DFT results

BEEF-vdW gives the gadolinium copper germanide GdCu₂Ge₂ in I4/mmm, #139 a magnetic moment of 1.39 μB per atom. DFT-r2SCAN predicts that the strontium chromium iron oxide Sr₄CrFeO₆ in C2/m, #12 (+1.6% uniaxial strain along [001], other dimensions held) has a magnetic moment of 0.00 μB per atom. vdW-DF-C09 predicts that LaCoSi2 in Cmcm has a magnetic moment of 0.09 μB per atom. DFT-r2SCAN gives intermetallic FeCo₄Pt₆Ni in Pmm2, #25 a magnetic moment of 1.20 μB per atom.